Simulation summary

[PBEsol] Ni₇Si in Fm3̄m, +1.2% axial strain in the [111] direction: near-Fermi-level density of states (DOS, window half-width ≈ 0.2 eV) = 1.272 states/eV per atom, DOS spin polarization near E_F = -63.77 %, max. atomic spin moment m_s = 0.600 μ_B, strain energy per atom = 1.457 meV/atom, uniaxial stress (+ tensile, − compressive) = 4.035 GPa
[WC] VZn₂Se₄ in I4̄, (001)-plane biaxial strain: +2.4%: near-Fermi-level density of states (DOS, window half-width ≈ 0.2 eV) = 0.375 states/eV per atom, DOS spin polarization near E_F = 99.89 %, max. atomic spin moment m_s = 1.064 μ_B
[HISS] Sn₂Cd₃Se₂Te₃ in C2/m: near-Fermi-level density of states (DOS, window half-width ≈ 0.2 eV) = 0.030 states/eV per atom
[PBEsol] CrSi in P2₁3, -1.5% axial strain in the [110] direction: near-Fermi-level density of states (DOS, window half-width ≈ 0.2 eV) = 1.042 states/eV per atom, strain energy per atom = 2.954 meV/atom, uniaxial stress (+ tensile, − compressive) = -5.270 GPa
[BLYP] AlLiAgSc in F4̄3m: near-Fermi-level density of states (DOS, window half-width ≈ 0.2 eV) = 0.172 states/eV per atom, average band velocity magnitude at E_F = 2.930 10⁵ m/s
[SCAN+rVV10] ReRb₃H₆ in Fm3̄m: near-Fermi-level density of states (DOS, window half-width ≈ 0.2 eV) = 0.596 states/eV per atom, DOS spin polarization near E_F = -100 %, max. atomic spin moment m_s = 1.883 μ_B
[MS-B86bl] Mo₄W₃ in Fmm2, P = 4 GPa: near-Fermi-level density of states (DOS, window half-width ≈ 0.2 eV) = 0.551 states/eV per atom
[PBEsol] RuFeNb₆ in Pm3̄: near-Fermi-level density of states (DOS, window half-width ≈ 0.2 eV) = 0.769 states/eV per atom, VRH shear modulus G = 77.23 GPa, VRH Young's modulus = 207.2 GPa, elastic tensor component C11 = 388.1 GPa, elastic tensor component C12 = 133.4 GPa, elastic tensor component C44 = 54.59 GPa
[N12-SX] Rh in Fm-3m: near-Fermi-level density of states (DOS, window half-width ≈ 0.2 eV) = 0.756 states/eV per atom, average band velocity magnitude at E_F = 9.209 10⁵ m/s
[BEEF-vdW] ZnSr₄ in I4/mmm, (100)-plane biaxial strain: -1.2%: near-Fermi-level density of states (DOS, window half-width ≈ 0.2 eV) = 1.050 states/eV per atom, strain energy per atom = 1.777 meV/atom, mean in-plane stress σ_∥ (positive = tensile) = -0.479 GPa
[AM05] AlCuMg₂ in P6₃/mmc: near-Fermi-level density of states (DOS, window half-width ≈ 0.2 eV) = 0.311 states/eV per atom
[LDA] ZrTi₂SeTe₅ in P3m1, in the unit cell of Hf₂ZrSeTe₅: near-Fermi-level density of states (DOS, window half-width ≈ 0.2 eV) = 0.531 states/eV per atom
[r²SCAN] Al₅Cu₂Ni₂Rh in P4mm, (001)-plane biaxial strain: -0.5%: near-Fermi-level density of states (DOS, window half-width ≈ 0.2 eV) = 0.323 states/eV per atom, strain energy per atom = 0.303 meV/atom, mean in-plane stress σ_∥ (positive = tensile) = -0.965 GPa
[LDA] CuO in P4/nmm: near-Fermi-level density of states (DOS, window half-width ≈ 0.2 eV) = 0.474 states/eV per atom, average band velocity magnitude at E_F = 4.985 10⁵ m/s
[WC] In₃Rh₂Ti₃ in P6̄2m: near-Fermi-level density of states (DOS, window half-width ≈ 0.2 eV) = 0.609 states/eV per atom
[MS-B86bl] MoNb₄V₄ in I4/mmm: near-Fermi-level density of states (DOS, window half-width ≈ 0.2 eV) = 1.422 states/eV per atom
[r2SCAN+rVV10] Rh₂B₃ in P6₃/mmc: near-Fermi-level density of states (DOS, window half-width ≈ 0.2 eV) = 0.394 states/eV per atom
[HISS] Pd₂Rh₂SbAs in P4mm: near-Fermi-level density of states (DOS, window half-width ≈ 0.2 eV) = 0.114 states/eV per atom
[PBEsol] Nb₄Zr in C2/m: near-Fermi-level density of states (DOS, window half-width ≈ 0.2 eV) = 1.577 states/eV per atom
[rVV10] PbSnAs₂ in R3m, applied [112̄0]–[11̄00] shear of +2.4%: near-Fermi-level density of states (DOS, window half-width ≈ 0.2 eV) = 0.552 states/eV per atom, average band velocity magnitude at E_F = 6.728 10⁵ m/s, strain energy per atom = 1.117 meV/atom, tangential stress = 0.534 GPa
[PBEsol] RhZnSi₂ in P4/nmm: near-Fermi-level density of states (DOS, window half-width ≈ 0.2 eV) = 0.301 states/eV per atom
[BEEF-vdW] Zr₃O in P6₃22: near-Fermi-level density of states (DOS, window half-width ≈ 0.2 eV) = 0.699 states/eV per atom
[WC] Sn₂Rh₂YMg in P3̄m1: near-Fermi-level density of states (DOS, window half-width ≈ 0.2 eV) = 0.479 states/eV per atom
[LDA] Pt3Ge in I4/mcm, at 9 GPa (remark: doubtful: the average over energy may be far from the value at the Fermi level itself, and can even change the other way): near-Fermi-level density of states (DOS, window half-width ≈ 0.2 eV) = 0.248 states/eV per atom